First-principles data

Sn on Zn's site with added H near the interface of amorphous Al2O3 on amorphous InGaZn4O7, 6.8 Å into the amorphous InGaZn4O7 from interface 1; HISS (remark: one site in one model; not checked against measurements); E_bind of H (isolated-atom reference, positive = stable against loss of the atom), same charge +2 with and without the atom 1.71 eV; H binding energy with EF at the valence band edge of a-InGaZn₄O₇ (free-atom reference, positive = bound) 5.28 eV; detachment energy of hydrogen as a free atom when the Fermi level lies at midgap of amorphous InGaZn₄O₇ 3.58 eV; E_bind of H (isolated-atom reference, positive = stable against loss of the atom), EF at the amorphous InGaZn₄O₇ CBM 2.87 eV